Computed values

At the DFT (PBEsol) level, an In-for-Si substitution (InSi) in ordered TiSi0.5Ge0.5 (C2/m) (doped with 14.3% indium) shows a density of states within about 0.4 eV of the Fermi level of 0.651 states/eV per atom.